compound	system	functional	remark	EB(O 1s) (adsorbate-free surface E_vac = 0, calibrated to one experimental line) [eV]	O 1s binding energy shift relative to the substrate peak [eV]
silanol-terminated SiO₂ (α-cristobalite, (101) face) with 4.9 single ≡Si–OH sites per nm²	O atom (in Cl3H2Hf2O3; bonded to H and 2 Hf) of the adsorbed product of the step Hf-O-H* + HfCl4 → Hf-O-HfCl3* + HCl (earlier: HfCl4 binds at O-H and loses Cl as HCl, then H2O replaces the grafted group's Cl with OH, releasing HCl (three times)), coverage 0.61 per nm²	PBEsol ΔSCF on r2SCAN+rVV10 geometries	its lab check passed, but had no case like this; the product may have lower forms	538.52	0.57